First-principles data

Calculations on orthorhombic Ti3Co2IrRh3Al3 (space group Imm2) with DFT (r2SCAN) yield a transverse elastic wave velocity in the polycrystal of 3.392 km s⁻¹ and a Debye temperature derived from elastic moduli of 474.1 K. Calculations on monoclinic Mg2Hf2Pt4Sb3As (space group C2) with PET-OMAD-S (machine-learned potential) yield a transverse elastic wave velocity in the polycrystal of 1.979 km s⁻¹ and a Debye temperature derived from elastic moduli of 241.5 K. With SevenNet-0 (machine-learned potential), we obtain for orthorhombic Zr2NbCo4Ge4 (space group Imm2) a transverse elastic wave velocity in the polycrystal of 2.327 km s⁻¹ and a Debye temperature derived from elastic moduli of 317.3 K. Calculations on monoclinic Mn3CuFe6Al6 (space group C2) with MACE-MPA-0 (machine-learned potential) yield a transverse elastic wave velocity in the polycrystal of 3.181 km s⁻¹ and a Debye temperature derived from elastic moduli of 461.9 K.